{"formula": "Y₃Al₅O₁₂ garnet", "case": "Co dopant on an Y site (Co_Y)", "xc": "DFT-HSE06", "minimum Co–O interatomic distance in charge state -1 [Å]": 2.18, "off-centre displacement of the Co atom at charge -1 [Å]": 0.36, "minimum Co–O interatomic distance in charge state -2 [Å]": 2.14, "off-centre displacement of the Co atom at charge -2 [Å]": 0.57}
{"formula": "SiH2(NEt2)2 adsorbed on W(110), with half a layer of O in threefold hollows (2×1)", "case": "coverage 0.59 per nm², intact", "xc": "rev-vdW-DF2", "remark": "at best metastable, as a reacted form is lower in r2SCAN+rVV10", "d_min(Si_ads-W_surf) [Å]": 2.58}
{"formula": "SiC", "sg": "P63mc", "case": "recoiling Si atom, 4H polytype, on one of the polytype's inequivalent sites, bonded to 4 C, 192-atom cell at 0 K, kicked along [1 -0.61 -0.39 0.7], 33° from pointing at a bonded neighbour, on a line that passes 0.7 Å from the Si atom 3.0 Å ahead, one trajectory after a recoil of 81 eV", "xc": "r2SCAN molecular dynamics", "number of surviving C vacancies": 0.00, "number of surviving Si vacancies": 0.00, "number of displaced atoms remaining (interstitial, off-site or antisite)": 1, "number of replacement atoms (excluding antisites)": 0.00, "final displacement of the primary knock-on atom [Å]": 0.0}
{"formula": "amorphous In-Ga-Zn oxide (In:Ga:Zn = 1:2:1)", "case": "O atom (bonded to 1 In and 2 Ga; 2.57 Å from the defect) at interstitial H (charge -1; as H on metal; nearest metals Zn at 1.6 Å, Ga at 1.9 Å, Ga at 3.0 Å, Ga at 3.1 Å and Ga at 3.2 Å)", "xc": "LAK on r2SCAN geometries", "remark": "such values missed their lab check; a learned potential made the glass; usually not the lowest form at this charge", "¹⁷O quadrupolar coupling constant C_Q [MHz]": 5.95}
{"formula": "a single Ni adatom on Cu(110) under 1.5% of biaxial compression", "xc": "r2SCAN+rVV10", "ΔEex (exchange with a surface atom) [eV]": -0.253}
{"formula": "reaction (CH3)2NNH2* → N(CH3)2* + NH2* on Mo(110) precovered with 4.5 N(CH3)2 per nm²", "case": "A = 1.12 nm²", "xc": "r2SCAN+rVV10//rev-vdW-DF2", "remark": "the same calculation in rev-vdW-DF2 missed its lab check on clean surfaces' barriers; the layer rearranges into a higher form than its reference, and a lower one may exist; only an estimate, as no saddle converged", "Ea from the adsorbed reactant [eV]": 0.70, "ΔETS relative to the clean surface (gas-phase reference for both) [eV]": 1.63}
{"formula": "GaN(0001), with NH2 on three in four of the top Ga atoms and NH3 on the rest, after replacing 1.0 NH2 per nm² by Br", "case": "1.05 nm² cell", "xc": "HSE06//r2SCAN+rVV10", "remark": "the polar slab has an unscreened field", "vacuum potential energy step change from the unmodified surface, relative to the deep-slab potential [eV]": 0.35}
{"formula": "Ir", "sg": "Fm-3m", "case": "solute Co on the (111) surface, unreconstructed, with the B step (close-packed, with a triangular microfacet), on the vicinal (332) surface with terraces 12.5 Å wide, one Co per 8.1 Å of step, with Co as an adatom on the terrace, in an hcp hollow", "xc": "DFT-PBEsol", "z − z(unrelaxed terrace) [Å]": 1.64, "closest Co-Ir contact [Å]": 2.35}
{"formula": "additional C atom in a-Ir₄₅Ta₅₅", "case": "in one cell, at the highest saddle of the easiest endless path, with nearby atoms Ir 1.99, Ta 2.07, Ta 2.22, Ta 2.24, Ta 2.45 Å away, without zero-point energy", "xc": "PBEsol on rescaled r2SCAN geometries", "remark": "not checked against measurements; for H in metallic glasses such barriers are mostly above the measured ones; a learned potential made the glass", "permeation barrier per C atom with respect to diamond [eV]": 0.99, "activation energy for diffusion [eV]": 1.85}
{"formula": "rutile SnO₂", "sg": "#136", "case": "Ga dopant on a Sn site (Ga_Sn), defects of charge +1 at 1×10²⁰ cm⁻³, no scattering by free electrons or holes, mean over crystal directions", "xc": "r2SCAN + T-matrix and Boltzmann transport", "remark": "this method missed its lab check on dopants that give free carriers; the defect's scattering is probably a little low", "300 K lattice thermal conductivity with phonon MFPs boundary-limited to 20 nm [W/m·K]": 9.70, "300 K lattice thermal conductivity with phonon MFPs boundary-limited to 100 nm [W/m·K]": 16.4, "300 K lattice thermal conductivity with phonon MFPs boundary-limited to 1000 nm [W/m·K]": 24.3}
{"formula": "clean Si(001)-2×1 with its top two layers of Ge", "case": "reaction SiH3CH3(g) → SiH2CH3* + H* (dissociative adsorption) at the two atoms of one dimer (bare Ge and bare Ge), surface supercell of 2.36 nm²", "xc": "transition-state theory on r2SCAN+rVV10", "remark": "this method missed its lab check on barriers; a lower path may exist", "log10 of the surface reaction rate constant in s⁻¹, starting from the adsorbed state, at 800 °C": 9.4, "log10 of the surface reaction rate constant in s⁻¹, starting from the adsorbed state, at 1000 °C": 9.9}
{"formula": "hexagonal Hf", "sg": "#194", "case": "B at a vacancy trap site, vacancies in thermal equilibrium, B₂H₆ and H₂ partial pressures of 1 bar each, neglecting compound formation", "xc": "RPBE on rescaled r2SCAN geometries", "remark": "not checked against measurements; a site further from the vacancy may bind it more; beyond the dilute limit, so only a formal value", "log₁₀ ceq (dissolved B atoms per host atom, T = 800 °C)": -1.8}
{"formula": "S at a subsurface interstitial site of Si-terminated IrSi(011)", "case": "in the b < a < c setting, S surface density 1.3 atoms/nm², most stable site at depth d, 2.15 Å ≤ d ≤ 4.3 Å", "xc": "r2SCAN+rVV10 on rescaled rev-vdW-DF2 geometries", "remark": "the same calculation in rev-vdW-DF2 missed its lab check on pure metals; a whole plane shifted sideways, so it may depend on the slab's size", "energy of absorption of sulfur with respect to gaseous H₂S minus H₂ (negative when exothermic) [eV]": 2.72, "energy referenced to sulfur adsorbed on the surface [eV]": 3.99}
{"formula": "amorphous In₂O₃", "case": "O atom (bonded to 4 In at 2.12 to 2.37 Å), quenched sample no. 7, free of defects", "xc": "HSE06 on r2SCAN geometries", "remark": "such values missed their lab check; a learned potential made the glass", "¹⁷O quadrupolar coupling constant C_Q [MHz]": -2.01}
{"formula": "reaction Rh(CH2CHCHCH2)(Cp)* → Rh(Cp)* + CH2CHCHCH2* on Rh(111)", "xc": "harmonic transition-state theory on r2SCAN+rVV10//rev-vdW-DF2", "remark": "the same calculation in rev-vdW-DF2 missed its lab check on barriers; an adsorbate's ring lies on the surface, and has nearly left its metal; DFT didn't follow the whole path; the slab's lower magnetic state isn't used", "decadic logarithm of the forward rate coefficient in s⁻¹ at 200 °C": 5.4, "decadic logarithm of the forward rate coefficient in s⁻¹ at 300 °C": 6.7, "decadic logarithm of the forward rate coefficient in s⁻¹ at 400 °C": 7.7}
{"formula": "zincblende InP", "sg": "#216", "case": "H–vacancy defect pair (Hᵢ–V_In), charge -1, spin 1/2, about Cs symmetry, nucleus: In with 4 P at 2.54 to 2.57 Å, 2.56 Å from the atom with the most spin, mean of 2 alike", "xc": "DD-PBE0 on HSE06 geometries", "remark": "the isotropic part lacks core polarization", "isotropic part of the ¹¹⁵In hyperfine interaction [MHz]": -88.6, "b(¹¹⁵In) (A∥ = a + 2b) [MHz]": -2.28}
{"formula": "Os/TiN(111) (Ti-terminated, clean), single adatom", "xc": "rev-vdW-DF2", "remark": "the program warned about an electronic state", "closest Ti separation at the energetically most favourable adsorption site [Å]": 2.40, "adatom z coordinate at its ground-state site, with the clean surface's topmost atom at z = 0 [Å]": 1.79, "Bader charge q in the most favorable site [e]": -1.21, "Hirshfeld spin moment (absolute value) of the adsorbed atom at its global-minimum adsorption site [Bohr magnetons]": 0.05}
{"formula": "hydroxylated β-Ga2O3(010), with 5.8 terminal OH and 5.8 bridging OH per nm²", "case": "reaction O-H* + GaMe2Cl → O-GaMeCl* + CH4 (first ligand exchange), 1.37 nm² cell", "xc": "RPBE//r2SCAN+rVV10", "remark": "not checked against measurements", "reactant adsorption energy (negative if bound) [eV]": -0.26, "E_rxn (separated products vs. separated reactants) [eV]": -0.80, "reaction energy from separated reactants to separated products, best site found [eV]": -1.22, "reaction energy from separated reactants to adsorbed products, before desorption [eV]": -0.72, "energy of desorption of the gaseous product [eV]": -0.08}
{"formula": "amine-functionalized monoclinic HfO₂(001) bearing 3.8 bridging NH₂ and 3.8 bridging OH groups per square nanometer", "case": "surface Hf atom (bonded to 5 O and N, and to O of the adsorbate; 1.2 Å below the adsorbate-free surface's top heavy atom) beside intact adsorbed acetylacetone (enol), surface concentration Γ = 0.95 nm⁻²", "xc": "r2SCAN on r2SCAN+rVV10 geometries", "remark": "the surface is metastable, as it has a lower form; at best metastable, as a reacted form is lower", "ground-state QTAIM charge of Hf [e]": 2.62, "Bader charge on Hf in the core-hole state, including the charge of the hole [e]": 2.76}
{"formula": "amorphous gallium zinc oxide with an atomic Ga:Zn ratio of 1:1", "case": "Ga atom (neighbours O at 1.84, 1.85, 1.85 and 1.89 Å; nearest metal Zn at 3.19 Å; 4.93 Å from the defect) at an O vacancy holding one H (charge 0; as H on metal; the missing O was bonded to 1 Ga and 3 Zn; nearest metals Zn at 1.8 Å, Zn at 1.9 Å, Ga at 1.9 Å, Ga at 2.9 Å and Zn at 3.0 Å)", "xc": "DFT-r2SCAN", "remark": "a learned potential made the glass; it may ionize in a larger cell; this form is never the stable one in HSE06", "local s spin magnetization inside the PAW sphere [electrons]": 0.009, "p-projected spin density integrated over the atomic PAW sphere [electrons]": 0.004, "d-orbital spin population in the atom's PAW sphere [electrons]": 0.001}
{"formula": "Al(CH₃)₃F(ads) on RuAl(110) with Al/Ru termination", "xc": "r2SCAN+rVV10//rev-vdW-DF2", "remark": "the same calculation in rev-vdW-DF2 missed its lab check; a bond is so stretched that an adsorbate may be little more than its pieces; some starts fell apart, so it may be short-lived; the slab's lower magnetic state isn't used", "formation energy w.r.t. Al(s) + CH₄(g) + HF(g) + H₂(g) [eV]": -0.75}
{"formula": "amorphous gallium zinc oxide with an atomic Ga:Zn ratio of 5:1", "case": "O atom (bonded to 3 Ga and 1 Zn; 3.73 Å from the defect) at interstitial H (charge +1; as a hydroxyl; nearest metals Ga at 2.3 Å, Ga at 2.5 Å, Zn at 2.6 Å, Ga at 2.6 Å and Zn at 3.1 Å)", "xc": "HSE06 on r2SCAN geometries", "remark": "such values missed their lab check; a learned potential made the glass", "¹⁷O quadrupolar coupling constant C_Q [MHz]": 2.45}
{"formula": "wurtzite AlN", "sg": "P63mc", "case": "Ga on Al's site next to interstitial H, charge -1, Cs symmetry, local vibrational mode: the highest of 3", "xc": "PBEsol at r2SCAN's lattice", "harmonic vibrational frequency [1/cm]": 1643}
{"formula": "NH₃-mediated hydrolytic cleavage of the Si–Si bond of the silicon model cluster SiH(OH)₂-SiH₃ in water", "case": "microsolvated by 3 extra waters, 1 mol/L etchant, associative route", "xc": "ωB97M-V/C-PCM//B3LYP-D4", "remark": "this method missed its lab check; in ωB97M-V/SMD it lies below a neighboring minimum, so is no barrier from that side", "G(TS1) − G(separated reactants) for Si–O formation at 25 °C [kJ/mol]": 46.5, "Gibbs energy ΔG of transition state 2 (transfer of hydrogen) relative to the infinitely separated reactants at 25 °C [kJ/mol]": 48.3}
{"formula": "the reaction Hf(NH3)CpCl3* → HfCpCl3* + NH3* on Hf/N-terminated HfN(100)", "xc": "rev-vdW-DF2", "remark": "this method puts whole depositions too far uphill; an adsorbate's ring lies on the surface, and has nearly left its metal", "reaction energy with each species adsorbed separately [eV]": -0.07}
{"formula": "amorphous In-Ga oxide (In:Ga = 1:5)", "case": "In atom (bonded to 6 O; 3.97 Å from the defect) at interstitial H (charge -1; as a hydroxyl; nearest metals Ga at 2.2 Å, Ga at 2.3 Å, Ga at 2.3 Å, Ga at 2.6 Å and Ga at 2.7 Å)", "xc": "DFT-r2SCAN", "remark": "such values missed their lab check, which had only other elements; a learned potential made the glass; metals trap two of the electrons, and in HSE06 such forms are almost never as stable as charge +1; includes a lasting rearrangement of the glass", "C_Q(¹¹⁵In) [MHz]": 173, "asymmetry parameter η of the electric field gradient tensor": 0.75}
{"formula": "diffusion of the pair of substitutional B and a vacancy on Si sites along the coincidence interface of tetragonal MoSi2(110) with N-terminated TiN(111)", "case": "4:9 heterointerface supercell, azimuthal angle 0.1°, misfit strain of 0.9% and 0.6% accommodated in TiN", "xc": "DFT-r2SCAN", "remark": "this method missed its lab check; an idealized interface", "point-defect segregation energy from bulk MoSi₂ (negative if exothermic) [eV]": -2.18}
{"formula": "the transition state in the aqueous oxidation of the Ge-H bond of Ge(GeH3)(SiH3)2-H (a cluster model of SiGe) by peracetic acid", "case": "3 further explicit waters, etchant at 1 mol/L, one-step oxidation; at this point: Ge-O forms, H-O forms, Ge-H breaks and O-O breaks", "xc": "ωB97M-V/SMD//B3LYP-D4", "remark": "probably too high, as this functional overestimates saddles with a long O-O bond", "WBI of the Ge–H bond to the leaving group": 0.68, "IAO charge on the central Ge atom [e]": -0.04, "IAO charge q(H) of the leaving atom [e]": 0.03, "Wiberg bond index of the forming Ge–O bond": 0.11}
{"formula": "O vacancy close to the GaAs(110)/HfO₂ interface", "case": "0.8 Å into the amorphous HfO2 from interface 1, the upper (110) face of GaAs against HfO2, at a site bonded to 1 Ga + 2 Hf", "xc": "HISS", "remark": "one site in one model; a metastable level in HSE06; not converged with the cell's size; the same calculation in HSE06 missed its lab check", "(-1/-2) charge transition level above the VBM of GaAs [eV]": 1.24}
{"formula": "NbAl3", "sg": "I4/mmm", "case": "interstitial B, most stable site, B next to 4 Al and 2 Nb, B taken from B2H6 with release of H2", "xc": "PBEsol on rescaled r2SCAN geometries", "remark": "not checked against measurements", "dissolution energy neglecting zero-point vibrations [eV]": 1.62, "ΔE_sol (with r2SCAN ZPE correction) [eV]": 1.32}
{"formula": "bilayer of H-WSeTe (Se-W-Te from the bottom) in AbA AcA stacking", "case": "stacking sequence read from the bottom up, capital letters denote anions", "xc": "r2SCAN+rVV10", "remark": "not checked against measurements", "total energy relative to the AbA BaB configuration [meV per unit cell]": 81.68, "vertical separation between the closest atomic planes of neighboring layers [Å]": 4.013, "electrostatic potential difference (vacuum above minus vacuum below) [mV]": 1416.7}
{"formula": "underdense amorphous InGaZnO₄ of density 5.24 g/cm³", "case": "Ga atom (bonded to 4 O; 3.10 Å from the defect) at an O vacancy with one H 2.5 Å away (charge -1; as H on metal; the missing O was bonded to 1 In and 2 Zn; the metals nearest to the vacant site are Zn at 1.2 Å, In at 1.9 Å, Zn at 2.8 Å, Ga at 3.1 Å and Ga at 3.4 Å)", "xc": "DFT-r2SCAN", "remark": "not checked against measurements; a learned potential made the glass; metals trap two of the electrons, and in HSE06 such forms are almost never as stable as charge +1; without the cell's charged background, about 0.2 eV higher per unit of positive charge; with the core hole its sign may differ", "initial-state Ga 1s core-level binding energy shift relative to the Ga average in the defect-free film [eV]": 0.17, "change in the atom's initial-state Ga 1s binding energy on introducing the defect [eV]": 0.07}